At the transition-state theory on r2SCAN+rVV10 level, the reaction O-H* + RuO4 → O-RuO3(OH)* on OH-terminated monoclinic HfO2(-111) (2.3 terminal and 2.3 bridging OH nm⁻²) (in-plane cell area 1.31 nm², pressure of the gas 10 Pa) (remark: this method missed its lab check on sticking probabilities; a lower path may exist; other bonds change too; the adsorbed and transition states count from slightly different forms of the surface; the product can fall back, so it assumes a further step that takes 1 s; the reference surface relaxed to a lower form; the surface rearranged as it relaxed) shows a base-10 logarithm of the per-site net rate in s⁻¹ at 150 °C, assuming no competing reactions of -5.3, a base-10 logarithm of the per-site net rate in s⁻¹ at 250 °C, assuming no competing reactions of -4.5, a base-10 logarithm of the per-site net rate in s⁻¹ at 350 °C, assuming no competing reactions of -5.7 and a base-10 logarithm of the per-site net rate in s⁻¹ at 450 °C, assuming no competing reactions of -6.8.
At the transition-state theory on optB88-vdW//r2SCAN+rVV10 level, the reaction RuO4 → RuO3* + O* at a full inhibitor layer of butyltrihydroxysilane (bound by Si(nBu)(OH)3 → SiC4H11O3* + ½ H2; 5.1 per nm²) on Ru(0001) (clean surface) (in-plane cell area 1.57 nm², pressure of the gas 10 Pa) (remark: not checked against measurements; from a constrained structure, not a true saddle; other bonds change too; the adsorbed precursor is ionized, so this holds only at about one per cell; with estimated vibrations) shows a base-10 logarithm of the per-site net rate in s⁻¹ at 150 °C, assuming no competing reactions of 4.3, a base-10 logarithm of the per-site net rate in s⁻¹ at 250 °C, assuming no competing reactions of 4.3 and a base-10 logarithm of the per-site net rate in s⁻¹ at 350 °C, assuming no competing reactions of 4.2.
At the transition-state theory on r2SCAN+rVV10 level, the reaction O-H* + Ru(EtCp)(NC4H4) → O-Ru(NC4H4)* + EtCpH (Ru(EtCp)(NC4H4) = (ethylcyclopentadienyl)(pyrrolyl)ruthenium) on amorphous SiO2 with 4.1×10¹⁴ OH/cm² (in-plane cell area 1.45 nm², pressure of the gas 10 Pa) (remark: this method missed its lab check on sticking probabilities; a lower path may exist; an upper limit; one patch of a glass that a learned potential made; the adsorbed and transition states count from slightly different forms of the surface; the reference surface relaxed to a lower form; the slab has a lower form) shows a base-10 logarithm of the per-site net rate in s⁻¹ at 150 °C, assuming no competing reactions of -18.2, a base-10 logarithm of the per-site net rate in s⁻¹ at 250 °C, assuming no competing reactions of -12.2, a base-10 logarithm of the per-site net rate in s⁻¹ at 350 °C, assuming no competing reactions of -9.5 and a base-10 logarithm of the per-site net rate in s⁻¹ at 450 °C, assuming no competing reactions of -7.6.
According to transition-state theory on r2SCAN+rVV10, the reaction [C2H5O]* + Mo(CO)6 → [C2H5O]Mo(CO)5* + CO at a full inhibitor layer of ethanol (bound by EtOH → C2H5O* + ½ H2; 6.7 per nm²) on bare TiN(100) (1.78 nm² cell, gas at 10 Pa) (remark: not checked against measurements; from a constrained structure, not a true saddle; its electronic state is in doubt; the final products' energy is unknown; with estimated vibrations) has a base-10 logarithm of the per-site net rate in s⁻¹ at 150 °C, assuming no competing reactions of -47.0, a base-10 logarithm of the per-site net rate in s⁻¹ at 250 °C, assuming no competing reactions of -38.4 and a base-10 logarithm of the per-site net rate in s⁻¹ at 350 °C, assuming no competing reactions of -32.5.